DFT results

3C-silicon carbide, Al replacing C, Q = +3 e, N_unpaired = 2, Al shifted off the lattice site (quasi-interstitial with adjacent vacancy), free-carrier scattering omitted, N_defect = 1 x 10^20 cm^-3 / HSE06 (partly with r²SCAN force constants) + T-matrix and Boltzmann transport (remark: the same calculation in r2SCAN missed its lab check on dopants that give free carriers; the defect's scattering is probably a little low; leaves out scattering by the defect's spin or reorientation; may not be converged in the phonon mesh; from a small supercell, whose images affect the defect strongly) / lattice thermal conductivity at 300 K (with only the defect's force-constant change): 183 W/(m K)
wurtzite aluminum nitride (P63mc), Cl replacing N, +2 charge state, 1 × 10²⁰ defects per cm³, excluding scattering by free carriers, isotropic average / r²SCAN + T-matrix and Boltzmann transport (remark: this method missed its lab check on dopants that give free carriers; the defect's scattering is probably a little low) / lattice thermal conductivity at 300 K (with only the defect's force-constant change): 196 W/(m K)
zincite (zinc oxide), Na replacing Zn, -1 charge state, 1 × 10²⁰ defects per cm³, excluding scattering by free carriers, isotropic average / HSE06 (partly with r²SCAN force constants) + T-matrix and Boltzmann transport (remark: the same calculation in r2SCAN missed its lab check on dopants that give free carriers; the defect's scattering is probably a little low) / lattice thermal conductivity at 300 K (with only the defect's force-constant change): 43.6 W/(m K)
diamond cubic silicon (Fd-3m), S at a substitutional site, charge state +1, 1 unpaired electron, free-carrier scattering neglected, defect concentration 1 × 10²⁰ cm⁻³ / PBEsol (partly with r²SCAN force constants) + T-matrix and Boltzmann transport (remark: the same calculation in r2SCAN missed its lab check on dopants that give free carriers; leaves out scattering by the defect's spin or reorientation; from a small supercell, whose images affect the defect strongly) / lattice thermal conductivity at 300 K (with only the defect's mass change): 130 W/(m K) / lattice thermal conductivity at 300 K (with only the defect's force-constant change): 72.0 W/(m K)
C (Fd-3m), W on C's site, charge +1, 1 unpaired electron, no free-carrier scattering / r²SCAN + T-matrix and Boltzmann transport (remark: this method missed its lab check on dopants that give free carriers; leaves out scattering by the defect's spin or reorientation; rough, as it's largely extrapolated to long waves; rough, as its electronic state depends on the k-points; the force constants are rough) / lattice thermal conductivity at 300 K (1e21 defects/cm³): 61.0 W/(m K)
α-alumina, H replacing O, +1 charge state, 1 × 10²⁰ defects per cm³, excluding scattering by free carriers, isotropic average / HSE06 (partly with r²SCAN force constants) + T-matrix and Boltzmann transport (remark: the same calculation in r2SCAN missed its lab check on dopants that give free carriers; the defect's scattering is probably a little low) / lattice thermal conductivity at 300 K (free paths limited by boundaries to 20 nm): 11.9 W/(m K) / lattice thermal conductivity at 300 K (free paths limited by boundaries to 100 nm): 19.6 W/(m K) / lattice thermal conductivity at 300 K (free paths limited by boundaries to 1000 nm): 28.8 W/(m K)
zincblende gallium arsenide, Sb replacing Ga, electrically neutral / HSE06 (partly with r²SCAN force constants) + T-matrix and Boltzmann transport (remark: the same calculation in r2SCAN missed its lab check; rough, as its electronic state depends on the k-points; the force constants are rough) / lattice thermal conductivity at 300 K (1e17 defects/cm³): 45.7 W/(m K) / lattice thermal conductivity at 300 K (1e18 defects/cm³): 42.5 W/(m K) / lattice thermal conductivity at 300 K (1e19 defects/cm³): 31.8 W/(m K) / lattice thermal conductivity at 300 K (1e20 defects/cm³): 16.4 W/(m K) / lattice thermal conductivity at 300 K (1e21 defects/cm³): 5.08 W/(m K)
β-silicon nitride, P replacing N, 6h N site, charge +1, 1 unpaired electron, no free-carrier scattering, averaged over directions / PBEsol (partly with r²SCAN force constants) + T-matrix and Boltzmann transport (remark: the same calculation in r2SCAN missed its lab check on dopants that give free carriers; the defect's scattering is probably a little low; leaves out scattering by the defect's spin or reorientation; this method makes the pure crystal's conductivity far too high; rough, as an atom is too loosely held to be harmonic) / lattice thermal conductivity at 300 K (1e17 defects/cm³): 162 W/(m K) / lattice thermal conductivity at 300 K (1e18 defects/cm³): 158 W/(m K) / lattice thermal conductivity at 300 K (1e19 defects/cm³): 131 W/(m K) / lattice thermal conductivity at 300 K (1e20 defects/cm³): 63.0 W/(m K)
beta-gallium oxide, Na replacing Ga, Ga_oct site, charge state -2, n_def = 1 × 10²⁰ cm⁻³, scattering by free carriers not included, isotropic average / r²SCAN + T-matrix and Boltzmann transport (remark: this method missed its lab check on dopants that give free carriers) / lattice thermal conductivity at 300 K (with only the defect's mass change): 18.1 W/(m K)
α-beryllium oxide, S replacing O, charge state 0, defect concentration 1×10²⁰ cm⁻³, orientational average / r²SCAN + T-matrix and Boltzmann transport (remark: this method missed its lab check) / lattice thermal conductivity at 300 K (with only the defect's mass change): 251 W/(m K) / lattice thermal conductivity at 300 K (with only the defect's force-constant change): 250 W/(m K)
zincblende boron nitride, As replacing B, [defect] = 1×10²⁰ cm⁻³, q = +2, ignoring scattering from mobile carriers / PBEsol (partly with r²SCAN force constants) + T-matrix and Boltzmann transport (remark: the same calculation in r2SCAN missed its lab check on dopants that give free carriers; the defect's scattering is probably a little low; from a small supercell, whose images affect the defect strongly) / lattice thermal conductivity at 300 K (free paths limited by boundaries to 20 nm): 57.5 W/(m K) / lattice thermal conductivity at 300 K (free paths limited by boundaries to 100 nm): 138 W/(m K) / lattice thermal conductivity at 300 K (free paths limited by boundaries to 1000 nm): 233 W/(m K)
zincblende GeSi, vanadium replacing Si, ordered structure, charge state -1, 2 unpaired electrons, free-carrier scattering neglected / r²SCAN + T-matrix and Boltzmann transport (remark: this method missed its lab check on dopants that give free carriers; leaves out scattering by the defect's spin or reorientation; the real, disordered material conducts heat much less well) / lattice thermal conductivity at 300 K (1e17 defects/cm³): 127 W/(m K) / lattice thermal conductivity at 300 K (1e18 defects/cm³): 123 W/(m K) / lattice thermal conductivity at 300 K (1e19 defects/cm³): 99.9 W/(m K) / lattice thermal conductivity at 300 K (1e20 defects/cm³): 51.2 W/(m K) / lattice thermal conductivity at 300 K (1e21 defects/cm³): 19.0 W/(m K)
wurtzite GaN (P63mc), interstitial H, charge +1, no free-carrier scattering, 1e20 defects/cm³, averaged over directions / r²SCAN + T-matrix and Boltzmann transport (remark: this method missed its lab check on dopants that give free carriers; the defect's scattering is probably a little low; rough, as an atom is too loosely held to be harmonic) / lattice thermal conductivity at 300 K (free paths limited by boundaries to 20 nm): 16.2 W/(m K) / lattice thermal conductivity at 300 K (free paths limited by boundaries to 100 nm): 34.7 W/(m K) / lattice thermal conductivity at 300 K (free paths limited by boundaries to 1000 nm): 60.4 W/(m K)
cubic boron arsenide (F-43m), Sn replacing B, [defect] = 1×10²⁰ cm⁻³, q = +1, ignoring scattering from mobile carriers / PBEsol (partly with r²SCAN force constants) + T-matrix and Boltzmann transport (remark: the same calculation in r2SCAN missed its lab check on dopants that give free carriers; from a small supercell, whose images affect the defect strongly) / lattice thermal conductivity at 300 K (free paths limited by boundaries to 20 nm): 18.0 W/(m K) / lattice thermal conductivity at 300 K (free paths limited by boundaries to 100 nm): 46.3 W/(m K) / lattice thermal conductivity at 300 K (free paths limited by boundaries to 1000 nm): 85.9 W/(m K)
zincblende boron phosphide, Ta replacing B, neutral charge state, spin magnetic moment 2 μ_B / HSE06 (partly with r²SCAN force constants) + T-matrix and Boltzmann transport (remark: the same calculation in r2SCAN missed its lab check; leaves out scattering by the defect's spin or reorientation; from a small supercell, whose images affect the defect strongly) / lattice thermal conductivity at 300 K (1e17 defects/cm³): 528 W/(m K) / lattice thermal conductivity at 300 K (1e18 defects/cm³): 486 W/(m K) / lattice thermal conductivity at 300 K (1e19 defects/cm³): 322 W/(m K) / lattice thermal conductivity at 300 K (1e20 defects/cm³): 110 W/(m K)
rhombohedral indium gallium zinc oxide (R3m), Y replacing Zn, ordered structure, charge state +1, phonon-carrier scattering neglected, defect concentration 1×10²⁰ cm⁻³, directionally averaged / r²SCAN + T-matrix and Boltzmann transport (remark: this method missed its lab check on dopants that give free carriers; the defect's scattering is probably a little low; the real, disordered material conducts heat much less well) / lattice thermal conductivity at 300 K (free paths limited by boundaries to 20 nm): 5.19 W/(m K) / lattice thermal conductivity at 300 K (free paths limited by boundaries to 100 nm): 8.68 W/(m K) / lattice thermal conductivity at 300 K (free paths limited by boundaries to 1000 nm): 14.1 W/(m K)
zincblende aluminum antimonide, Sn replacing Al, [defect] = 1×10²⁰ cm⁻³, q = +1, ignoring scattering from mobile carriers / r²SCAN + T-matrix and Boltzmann transport (remark: this method missed its lab check on dopants that give free carriers; the defect's scattering is probably a little low) / lattice thermal conductivity at 300 K (free paths limited by boundaries to 20 nm): 5.00 W/(m K) / lattice thermal conductivity at 300 K (free paths limited by boundaries to 100 nm): 11.2 W/(m K) / lattice thermal conductivity at 300 K (free paths limited by boundaries to 1000 nm): 20.9 W/(m K)